Simulation summary

tetragonal Ba2Pd4AuGe3 (space group P-4m2, no. 115); r2SCAN meta-GGA; D(E_F): 0.49 per eV per atom